Simulation summary

[r2SCAN+rVV10] low-cristobalite SiO2(101) (single-silanol coverage: 4.9 nm⁻²), band of the C-C stretch of CH3 bonded to C (the 3rd highest in wavenumber of 3 such; 2 modes per cell) at the reacting site after the step O-H* + Mo(NtBu)2(NMe2)2 → O-Mo(NtBu)2(NMe2)* + HNMe2, cell covering 1.6 square nanometres (remark: not checked against measurements; the product may have lower forms): infrared intensity (per cell, field normal to the surface) = 0.4 km/mol